| compound | functional | remark | result |
|---|---|---|---|
| amorphous Hf-Nb-Y-O (cation ratio Hf:Nb:Y = 51:31:18) | r²SCAN+rVV10 | a learned potential made the glass | harmonic heat capacity at 500 K 0.403 kJ/(kg K); harmonic heat capacity at 600 K 0.417 kJ/(kg K) |
| amorphous Si-B-Al-O (cation ratio Si:B:Al = 55:23:22) | r²SCAN+rVV10 | a learned potential made the glass; the cells have voids | harmonic heat capacity at 500 K 1.02 kJ/(kg K); harmonic heat capacity at 600 K 1.09 kJ/(kg K) |
| amorphous Co4B | r²SCAN | a learned potential made the glass | harmonic heat capacity at 100 K 0.224 kJ/(kg K); harmonic heat capacity at 150 K 0.319 kJ/(kg K); harmonic heat capacity at 200 K 0.376 kJ/(kg K); harmonic heat capacity at 250 K 0.412 kJ/(kg K); harmonic heat capacity at room temperature 0.436 kJ/(kg K); harmonic heat capacity at 400 K 0.463 kJ/(kg K) |
| amorphous silicon-arsenic-tellurium (23 at.% Si, 26 at.% As and 51 at.% Te) | r²SCAN+rVV10 | a learned potential made the glass | harmonic heat capacity at 500 K 0.267 kJ/(kg K); harmonic heat capacity at 600 K 0.269 kJ/(kg K) |
| amorphous B-Si-Ge-O (cation ratio B:Si:Ge = 44:39:17) | r²SCAN+rVV10 | a learned potential made the glass; the cells have voids | harmonic heat capacity at 100 K 0.279 kJ/(kg K); harmonic heat capacity at 150 K 0.410 kJ/(kg K); harmonic heat capacity at 200 K 0.523 kJ/(kg K); harmonic heat capacity at 250 K 0.621 kJ/(kg K); harmonic heat capacity at room temperature 0.704 kJ/(kg K); harmonic heat capacity at 400 K 0.837 kJ/(kg K) |
| amorphous germanium-phosphorus-selenium-sulfur (39 at.% Ge, 12 at.% P, 27 at.% Se and 22 at.% S) | r²SCAN+rVV10 | a learned potential made the glass | harmonic heat capacity at 500 K 0.400 kJ/(kg K); harmonic heat capacity at 600 K 0.404 kJ/(kg K) |
| amorphous Si0.506C0.494:H (17 at.% H, 1.916 g/cm3) | r²SCAN+rVV10 | a learned potential made the glass | harmonic heat capacity at 500 K 1.11 kJ/(kg K); harmonic heat capacity at 600 K 1.19 kJ/(kg K) |
| amorphous Al2MgO4 | r²SCAN+rVV10 | a learned potential made the glass | harmonic heat capacity at 100 K 0.245 kJ/(kg K); harmonic heat capacity at 150 K 0.429 kJ/(kg K); harmonic heat capacity at 200 K 0.588 kJ/(kg K); harmonic heat capacity at 250 K 0.717 kJ/(kg K); harmonic heat capacity at room temperature 0.818 kJ/(kg K); harmonic heat capacity at 400 K 0.955 kJ/(kg K) |
| amorphous cobalt-molybdenum-boron (73 at.% Co, 6 at.% Mo and 21 at.% B) | r²SCAN | a learned potential made the glass | harmonic heat capacity at 100 K 0.219 kJ/(kg K); harmonic heat capacity at 150 K 0.309 kJ/(kg K); harmonic heat capacity at 200 K 0.363 kJ/(kg K); harmonic heat capacity at 250 K 0.398 kJ/(kg K); harmonic heat capacity at room temperature 0.420 kJ/(kg K); harmonic heat capacity at 400 K 0.447 kJ/(kg K) |
| amorphous arsenic-selenium-sulfur (33 at.% As, 28 at.% Se and 39 at.% S) | r²SCAN+rVV10 | a learned potential made the glass | harmonic heat capacity at 100 K 0.258 kJ/(kg K); harmonic heat capacity at 150 K 0.320 kJ/(kg K); harmonic heat capacity at 200 K 0.354 kJ/(kg K); harmonic heat capacity at 250 K 0.375 kJ/(kg K); harmonic heat capacity at room temperature 0.387 kJ/(kg K); harmonic heat capacity at 400 K 0.401 kJ/(kg K) |
| amorphous cobalt-boron (78 at.% Co and 22 at.% B) | r²SCAN | a learned potential made the glass | harmonic heat capacity at 100 K 0.225 kJ/(kg K); harmonic heat capacity at 150 K 0.321 kJ/(kg K); harmonic heat capacity at 200 K 0.380 kJ/(kg K); harmonic heat capacity at 250 K 0.417 kJ/(kg K); harmonic heat capacity at room temperature 0.442 kJ/(kg K); harmonic heat capacity at 400 K 0.470 kJ/(kg K) |
| amorphous Ga3S7 | r²SCAN+rVV10 | a learned potential made the glass | harmonic heat capacity at 500 K 0.549 kJ/(kg K); harmonic heat capacity at 600 K 0.557 kJ/(kg K) |
| amorphous In-Ge-Si-Zn-O (cation ratio In:Ge:Si:Zn = 51:22:14:13) | r²SCAN+rVV10 | a learned potential made the glass | harmonic heat capacity at 100 K 0.189 kJ/(kg K); harmonic heat capacity at 150 K 0.273 kJ/(kg K); harmonic heat capacity at 200 K 0.339 kJ/(kg K); harmonic heat capacity at 250 K 0.389 kJ/(kg K); harmonic heat capacity at room temperature 0.427 kJ/(kg K); harmonic heat capacity at 400 K 0.477 kJ/(kg K) |
| amorphous arsenic-selenium (16 at.% As and 84 at.% Se) | r²SCAN+rVV10 | a learned potential made the glass | harmonic heat capacity at 500 K 0.313 kJ/(kg K); harmonic heat capacity at 600 K 0.315 kJ/(kg K) |
| amorphous Ge26As19Sn5Te50 | r²SCAN+rVV10 | a learned potential made the glass | harmonic heat capacity at 500 K 0.239 kJ/(kg K); harmonic heat capacity at 600 K 0.240 kJ/(kg K) |
| amorphous germanium-silicon-tellurium (43 at.% Ge, 19 at.% Si and 38 at.% Te) | r²SCAN+rVV10 | a learned potential made the glass | harmonic heat capacity at 500 K 0.286 kJ/(kg K); harmonic heat capacity at 600 K 0.288 kJ/(kg K) |
| amorphous tungsten-silicon (67 at.% W and 33 at.% Si) | r²SCAN | a learned potential made the glass | harmonic heat capacity at 500 K 0.181 kJ/(kg K); harmonic heat capacity at 600 K 0.183 kJ/(kg K) |
| amorphous Si-Ca-B-O (cation ratio Si:Ca:B = 39:37:24) | r²SCAN+rVV10 | a learned potential made the glass | harmonic heat capacity at 100 K 0.303 kJ/(kg K); harmonic heat capacity at 150 K 0.458 kJ/(kg K); harmonic heat capacity at 200 K 0.580 kJ/(kg K); harmonic heat capacity at 250 K 0.678 kJ/(kg K); harmonic heat capacity at room temperature 0.758 kJ/(kg K); harmonic heat capacity at 400 K 0.879 kJ/(kg K) |
| amorphous Ta/Zr-doped La2O3 (14 cation % Ta and 8 cation % Zr) | r²SCAN+rVV10 | a learned potential made the glass | harmonic heat capacity at 100 K 0.165 kJ/(kg K); harmonic heat capacity at 150 K 0.232 kJ/(kg K); harmonic heat capacity at 200 K 0.278 kJ/(kg K); harmonic heat capacity at 250 K 0.309 kJ/(kg K); harmonic heat capacity at room temperature 0.330 kJ/(kg K); harmonic heat capacity at 400 K 0.356 kJ/(kg K) |
| amorphous Si-Al-Ti-B-O (cation ratio Si:Al:Ti:B = 66:14:12:8) | r²SCAN+rVV10 | a learned potential made the glass | harmonic heat capacity at 500 K 0.963 kJ/(kg K); harmonic heat capacity at 600 K 1.03 kJ/(kg K) |
| amorphous SiN0.235 (2.289 g/cm3) | r²SCAN+rVV10 | a learned potential made the glass | harmonic heat capacity at 500 K 0.870 kJ/(kg K); harmonic heat capacity at 600 K 0.900 kJ/(kg K) |
| amorphous Al-Hf-Y-Zr-O (cation ratio Al:Hf:Y:Zr = 29:28:22:21) | r²SCAN+rVV10 | a learned potential made the glass | harmonic heat capacity at 500 K 0.486 kJ/(kg K); harmonic heat capacity at 600 K 0.503 kJ/(kg K) |
| amorphous Hf-Sr-Ta-O (cation ratio Hf:Sr:Ta = 58:31:11) | r²SCAN+rVV10 | a learned potential made the glass | harmonic heat capacity at 100 K 0.138 kJ/(kg K); harmonic heat capacity at 150 K 0.197 kJ/(kg K); harmonic heat capacity at 200 K 0.242 kJ/(kg K); harmonic heat capacity at 250 K 0.275 kJ/(kg K); harmonic heat capacity at room temperature 0.299 kJ/(kg K); harmonic heat capacity at 400 K 0.329 kJ/(kg K) |
| amorphous Al59Si33Sr8 oxide | r²SCAN+rVV10 | a learned potential made the glass | harmonic heat capacity at 500 K 0.919 kJ/(kg K); harmonic heat capacity at 600 K 0.971 kJ/(kg K) |
| an amorphous solid of 100.0% C by atoms, at 2.3 g/cm³ | r²SCAN+rVV10 | a learned potential made the glass | harmonic heat capacity at 100 K 0.128 kJ/(kg K); harmonic heat capacity at 150 K 0.273 kJ/(kg K); harmonic heat capacity at 200 K 0.438 kJ/(kg K); harmonic heat capacity at 250 K 0.605 kJ/(kg K); harmonic heat capacity at room temperature 0.765 kJ/(kg K); harmonic heat capacity at 400 K 1.05 kJ/(kg K) |
| amorphous cobalt-zirconium-boron (86 at.% Co, 8 at.% Zr and 6 at.% B) | r²SCAN | a learned potential made the glass | harmonic heat capacity at 100 K 0.229 kJ/(kg K); harmonic heat capacity at 150 K 0.307 kJ/(kg K); harmonic heat capacity at 200 K 0.348 kJ/(kg K); harmonic heat capacity at 250 K 0.372 kJ/(kg K); harmonic heat capacity at room temperature 0.386 kJ/(kg K); harmonic heat capacity at 400 K 0.402 kJ/(kg K) |
| amorphous Hf-Sc-O (cation ratio Hf:Sc = 54:46) | r²SCAN+rVV10 | a learned potential made the glass | harmonic heat capacity at 500 K 0.424 kJ/(kg K); harmonic heat capacity at 600 K 0.438 kJ/(kg K) |
| amorphous Hf74La17Si9 oxide | r²SCAN+rVV10 | a learned potential made the glass | harmonic heat capacity at 100 K 0.127 kJ/(kg K); harmonic heat capacity at 150 K 0.185 kJ/(kg K); harmonic heat capacity at 200 K 0.231 kJ/(kg K); harmonic heat capacity at 250 K 0.265 kJ/(kg K); harmonic heat capacity at room temperature 0.290 kJ/(kg K); harmonic heat capacity at 400 K 0.323 kJ/(kg K) |
| amorphous B69Si23Ca8 oxide | r²SCAN+rVV10 | a learned potential made the glass | harmonic heat capacity at 100 K 0.318 kJ/(kg K); harmonic heat capacity at 150 K 0.469 kJ/(kg K); harmonic heat capacity at 200 K 0.602 kJ/(kg K); harmonic heat capacity at 250 K 0.720 kJ/(kg K); harmonic heat capacity at room temperature 0.823 kJ/(kg K); harmonic heat capacity at 400 K 0.989 kJ/(kg K) |
| amorphous Hf-W-Ge-Ti-O (cation ratio Hf:W:Ge:Ti = 53:28:12:7) | r²SCAN+rVV10 | a learned potential made the glass; the cells have voids | harmonic heat capacity at 500 K 0.369 kJ/(kg K); harmonic heat capacity at 600 K 0.383 kJ/(kg K) |
| amorphous Al-K-Si-Sr-O (cation ratio Al:K:Si:Sr = 54:25:16:5) | r²SCAN+rVV10 | a learned potential made the glass | harmonic heat capacity at 500 K 0.895 kJ/(kg K); harmonic heat capacity at 600 K 0.938 kJ/(kg K) |
| amorphous Si:H (19 at.% H, 2.291 g/cm3) | r²SCAN+rVV10 | a learned potential made the glass | harmonic heat capacity at 100 K 0.306 kJ/(kg K); harmonic heat capacity at 150 K 0.474 kJ/(kg K); harmonic heat capacity at 200 K 0.609 kJ/(kg K); harmonic heat capacity at 250 K 0.708 kJ/(kg K); harmonic heat capacity at room temperature 0.779 kJ/(kg K); harmonic heat capacity at 400 K 0.869 kJ/(kg K) |